Crystal  Symmetry  System  Theory  Remark  Highest Γ-point phonon frequency [cm-1]
HfGeO4  Cmmm  biaxial ε_∥ = -3%, (001) plane  SevenNet-l3i5 (machine-learned potential)  without LO-TO splitting  826